Computed values

An O atom (bonded to 1 In, 1 Ga and 2 Zn; 2.87 Å from the defect) at an O vacancy holding two H (charge +2; as one H on metal and a hydroxyl; the missing O was bonded to 3 In and 1 Zn; nearest metals In at 2.1 Å, In at 2.1 Å, In at 2.6 Å, Zn at 2.7 Å and Ga at 3.2 Å) in amorphous InGaZnO₄ cooled from the melt at 3 K/ps was studied in DFT (r2SCAN) (remark: such values missed their lab check; a learned potential made the glass), where its quadrupole coupling C_Q of ¹⁷O equals 2.92 MHz and its field-gradient asymmetry η equals 0.71.

Within PBE0-D3(BJ) on r²SCAN+rVV10 geometries, the reaction Si-H + H2O → Si-OH + H2 of one molecule with one Si-H bond in silicon-rich a-SiN:H ([H] = 13 at.%, cell composition Si₅₂N₅₆H₁₆) (at one 1.49 Å bond picked for a low transition state and for a low product, with the attacked Si bonded to 2 H and 2 N, and the leaving H to 1 Si) (remark: the same calculation in r2SCAN+rVV10 missed its lab check on reaction energies; the glass is a bond-switching model) is found to have a reaction energy (from the free gas and the empty glass, with the by-product removed to the gas, negative if favourable) of -1.21 eV.

A surface Ru atom (bonded to 9 Ru, and to F of the adsorbate; level with the adsorbate-free surface's top heavy atom; one of 9 alike) beside reacted SF6 (split into F3S (on Ru) and 3 × F (on Ru)) on pristine ruthenium (0001) substrate (coverage = 0.99/nm2) was studied in PBEsol ΔSCF on r²SCAN+rVV10 geometries (remark: its lab check passed, but had no case like this; other products may be lower), where its core-level Ru 3d5/2 binding energy (from the Fermi level, calibrated to one measured line) equals 279.78 eV and its core-level Ru 3d5/2 binding-energy shift (relative to the substrate's own line) equals -0.22 eV.

H₂O adsorption on fluorinated monoclinic ZrO₂(001), bridging F coverage 7.5 nm⁻² (undissociated, 0.93 molecules/nm²) was studied in r²SCAN+rVV10 (remark: not checked against measurements), where its adsorption energy (negative if bound) equals -1.25 eV.

Within DFT (r2SCAN), F at the fcc Rh Σ5 (310)[001] symmetric tilt GB (replacing the most tightly squeezed rhodium atom, one solute atom for every 0.91 nm²) (remark: this method missed its lab check) is found to have a segregation energy from a substitutional site in bulk Rh (negative if bound) of 0.00 eV.

Within RPBE on r²SCAN geometries, the γ-line for a rigid shift of 1/2[11̄0] on the (111) plane of Al₃Sc in Pm3̄m, cubic (d = 2.36 Å between the atomic planes on either side of the cut) (remark: not checked against measurements) is found to have a unstable stacking fault energy (relaxed only along the normal) of 847 mJ/m² and a fault energy after the whole slip (relaxed only along the normal) of 485 mJ/m².

AlN (wurtzite), Mg content 4.17% and Sn content 4.17% of cation sites (relaxed lattice parameters and positions (zero stress), one Al₄₄Mg₂Sn₂N₄₈ SQS, no configurational averaging) was studied in DFT (r2SCAN), where its longitudinal sound speed along c at open circuit equals 10.59 km/s.

the third intermediate in the aqueous cleavage of the Si-O bond of Si(OSi(OH)3)2F-OSi(OH)3 (a cluster model of SiO2) by water (helped by H3PO4) (3 further explicit waters, etchant at 1 mol/L, associative path; at this point: adduct) was studied in B3LYP-D4/C-PCM, where its Si-O distance (bond to the leaving group) equals 1.980 Å.

Within ωB97X-D3(BJ), gaseous Al(OH)2⁻ (singlet, anion of: dihydroxoaluminium) is found to have a shortest Al-O distance (center to ligand) of 1.784 Å, a longest Al-O distance (center to ligand) of 1.802 Å and a O-Al-O angle of 99 degrees.

the first intermediate in the aqueous oxidation of the Ge-Si bond of Ge(OSiH3)2(SiH3)-SiH3 (a cluster model of SiGe under its native oxide) by HO2⁻ (3 further explicit waters, etchant at 1 mol/L, multistep oxidation; at this point: with the bond whole) was studied in B3LYP-D4/C-PCM, where its Ge-Si distance (bond to the leaving group) equals 2.799 Å.

the aqueous cleavage of the Si-Si bond of Si(SiH3)(OH)2-SiH3 (a cluster model of silicon) by HF2⁻ with NH4⁺ (3 further explicit waters, etchant at 1 mol/L, its parts already together, associative path) was studied in PBE0-D3(BJ)/SMD//B3LYP-D4 (remark: this method missed its lab check; the change with temperature is unreliable), where its log10 of the Eyring rate per bond in s⁻¹ (80 °C, 1 mol/L of preassociated etchant) equals 2.6.

Within LC-ωPBE-D3(BJ)/SMD//B3LYP-D4, the reaction Si(OSiH₃)₂(OH)-OSiH₃ + HF + CH3COOH (aq, Si-O cleavage, SiO₂ cluster model) (3 extra explicit H2O, [preassociated etchant] = 1 M, associative alternative to the lowest-energy path found) (remark: this method missed its lab check) is found to have a Gibbs energy barrier at 25 °C (largest rise from the reactants or any minimum reached first) of 55.3 kJ/mol.

the aqueous-phase water attack that breaks the Si-O bond of the Si oxynitride model cluster Si(NHSiH₃)₂(OH)-OSiH₃ (pure water, 3 explicit water molecules added, via the associative pathway) was studied in r²SCAN-D4/SMD//B3LYP-D4 (remark: this method missed its lab check; in ωB97M-V/SMD it lies below a neighboring minimum, so is no barrier from that side), where its Gibbs energy of the first transition state relative to the separated reactants (Si-O forms and 2 H transfers, 25 °C) equals 65.8 kJ/mol and its Gibbs energy of the second transition state relative to the separated reactants (Si-O breaks and H transfer, 25 °C) equals 73.6 kJ/mol.

HCOOH on OH-terminated 4H-SiC(0001), all top-layer Si dangling bonds capped by OH (undissociated, 1.02 molecules/nm²) was studied in r²SCAN+rVV10 (remark: an idealized termination), where its shortest hydrogen bond (O-H···O, from the adsorbate's H to the acceptor) equals 1.64 Å, its largest change in O-H bond length on adsorption equals 0.031 Å, its largest change in C-O bond length on adsorption equals -0.026 Å and its largest change in C-H bond length on adsorption equals 0.001 Å.

Within r²SCAN+rVV10 + harmonic transition-state theory on rescaled r²SCAN geometries and vibrations, Clᵢ migration in Ni₃Al in Pm3̄m, cubic (p(Cl₂) = 1 bar, dilute-solution approximation, compound formation neglected) (remark: not checked against measurements; run without spin, though r2SCAN would give the crystal moments; the small cell strains the interstitial, raising its energy; the small cell strains the saddle, raising its energy) is found to have a log10 of the permeability in atoms/(m s) (100 °C) of -53.1, a log10 of the permeability in atoms/(m s) (400 °C) of -21.6 and a log10 of the permeability in atoms/(m s) (800 °C) of -6.9.

the reactant complex of the gas-phase addition Ta((CH3)3CN)(N(CH3)2)3 + NH3 → Ta((CH3)3CNH)(N(CH3)2)3(NH2) (singlet) was studied in ωB97M-V//ωB97X-D3(BJ) (remark: not checked against measurements), where its enthalpy at 298 K relative to the separated reactants equals -28.1 kJ/mol.

Within rev-vdW-DF2, splitting of chemisorbed SiH₂Cl₂ into adsorbed SiH₂Cl and a chlorine adatom on Si-terminated C54-type TiSi₂(111) (remark: not checked against measurements) is found to have a reaction energy (each species adsorbed separately) of -0.31 eV.

Within PBE0-D3(BJ)//ωB97X-D3(BJ), the gas-phase dissociative electron attachment e⁻ + GaMe3(CO) → GaMe3⁻ + CO (remark: not checked against measurements) is found to have a thermochemical threshold energy at 0 K of 0.31 eV.

Within transition-state theory on optB88-vdW//r²SCAN+rVV10, the reaction [C4H8O]* + Mo(CO)6 → [C4H8O]Mo(CO)5* + CO at a full inhibitor layer of butanal (bound by butanal → C4H8O*; 0.9 per nm²) on a-Si₃N₄ with 4.3 NH₂/nm² and 4.3 NH/nm² (1.16 nm² supercell, gas pressure 10 Pa) (remark: not checked against measurements; a higher saddle may lie on the way; from a constrained structure, not a true saddle; its edge-sharing tetrahedra may be unusually reactive; one patch of a glass that a learned potential made; the separated products may be too high; the slab has a lower form; with estimated vibrations) is found to have a log10 of the net rate per site in s⁻¹, ignoring competing reactions (150 °C) of -21.2, a log10 of the net rate per site in s⁻¹, ignoring competing reactions (250 °C) of -17.2 and a log10 of the net rate per site in s⁻¹, ignoring competing reactions (350 °C) of -14.5.

Within transition-state theory on rev-vdW-DF2//r²SCAN+rVV10, the reaction O-H* + Hf(NO3)4 → O-Hf(NO3)3* + HNO3 at a full inhibitor layer of bis(dimethylamino)dimethylsilane (bound by SiMe2(NMe2)2 + H* → SiC4H12N* + C2H7N; 2.1 per nm²) on amorphous SiO₂ with 4.1 OH per 100 Å² of surface (1.45 nm² supercell, gas pressure 10 Pa) (remark: not checked against measurements; from a constrained structure, not a true saddle; one patch of a glass that a learned potential made; the slab has a lower form; with estimated vibrations) is found to have a log10 of the net rate per site in s⁻¹, ignoring competing reactions (150 °C) of -9.9, a log10 of the net rate per site in s⁻¹, ignoring competing reactions (250 °C) of -8.4 and a log10 of the net rate per site in s⁻¹, ignoring competing reactions (350 °C) of -7.4.

CCCC* dissociation into CCC* and C* on the Al-terminated RuAl(100) surface was studied in rev-vdW-DF2 (remark: this method missed its lab check), where its activation barrier from the adsorbed reactant equals 2.00 eV.

Within r²SCAN+rVV10, Y-substituted polar orthorhombic ZrO₂ with Y on 6.25% of cation sites, having compensating vacancies on 1.56% and uncompensated vacancies on 3.12% of its O sites (stress-free, single Zr₃₀Y₂O₆₁ special quasirandom structure, collective polarization reversal through the nonpolar tetragonal intermediate) (remark: this method missed its lab check; real films switch at far lower fields) is found to have an intrinsic coercive field from the path's steepest slope (forward) of 9.6 MV/cm and an intrinsic coercive field from the path's steepest slope (backward) of 5.3 MV/cm.

t-HfO₂:Sm (P42/nmc) with 6.25% Sm on the cation sublattice and 1.56% charge-compensating V_O on the O sublattice (relaxed lattice parameters and positions (zero stress), one Hf₃₀Sm₂O₆₃ SQS, no configurational averaging) was studied in DFT (PBEsol) (remark: not checked against measurements; the tetragonal cell is distorted, and is tetragonal only on average; 4f levels left out), where its theoretical band gap (counting any defect levels) equals 4.30 eV.

Within B2GP-PLYP-D3(BJ)//ωB97X-D3(BJ), gas-phase NbO(OH) fragmenting into Nb(OH) and atomic oxygen (remark: not checked against measurements) is found to have a bond dissociation energy at 0 K of 7.71 eV.

cyclo-CH₂CH₂CH₂CH₂CH₂ adsorbed on W(110) was studied in RPBE//rev-vdW-DF2 (remark: the same calculation in rev-vdW-DF2 missed its lab check), where its adsorption energy (negative if bound) equals 0.31 eV and its formation energy (against CH4(g) and H2(g)) equals 4.42 eV.

Within r²SCAN + SOC, L12 Mg₃In in Pm3̄m, cubic (remark: not checked against measurements) is found to have a ballistic conductance per area (across the (001) plane) of 0.751 ×10¹⁵ S/m², a ballistic conductance per area (across the (110) plane) of 0.768 ×10¹⁵ S/m², a ballistic conductance per area (across the (111) plane) of 0.762 ×10¹⁵ S/m² and a ballistic conductance per area (mean over all planes) of 0.763 ×10¹⁵ S/m².

Within r²SCAN + dilute-defect thermodynamics, Si on V's site in VSi2 in P6222 (remark: not checked against measurements) is found to have an effective (Arrhenius) formation energy at 300 °C (stoichiometric crystal) of 3.48 eV, an effective (Arrhenius) formation energy at 300 °C (0.2 at.% excess Si) of 0.35 eV and an effective (Arrhenius) formation energy at 300 °C (0.2 at.% excess V) of 5.55 eV.

Within ωB97M-V//ωB97X-D3(BJ), dissociative electron attachment to gas-phase RuF₂Cl yielding RuF₂⁻ + Cl (remark: not checked against measurements) is found to have a thermochemical threshold energy at 0 K of 0.41 eV.

the gas-phase dissociation Ru(acac)2(CO)2 → Ru(acac)(CO)2 + acac (acac: acetylacetonato) was studied in r²SCAN-D4//ωB97X-D3(BJ) (remark: not checked against measurements), where its bond dissociation energy at 0 K equals 3.28 eV.

amorphous ZrB₂ with one Zr atom replaced by Mo (averaged over the different sites) was studied in DFT (r2SCAN) (remark: not checked against measurements; a learned potential made the glass; sites were chosen for an easy hop of the host's atom), where its binding energy to a neighbouring Zr vacancy (positive if they attract) equals 0.01 eV.

A surface Al atom (bonded to 4 O, and to Si of the adsorbate; 1.4 Å below the adsorbate-free surface's top heavy atom) beside reacted SiH2 (turned into H3OSi (with OH from the slab, on Al)) on a-Al₂O₃ functionalized with OH at 7.2 groups/nm² (coverage = 0.90/nm2) was studied in PBEsol ΔSCF on r²SCAN+rVV10 geometries (remark: its lab check passed, but had no case like this; one small patch, and a learned potential made the glass; the surface is metastable, as it has a lower form; other products may be lower), where its core-level Al 2p3/2 binding-energy shift (relative to the substrate's own line) equals 0.09 eV.

Within rev-vdW-DF2, CuO(acac) adsorbed on Cu(111) (acac: acetylacetonate) is found to have a net Bader charge on the adsorbate of -0.99 e, a work function change on adsorption (one adsorbate per 0.9 nm²) of -0.85 eV and a highest harmonic wavenumber of the adsorbate of 3057 cm-1.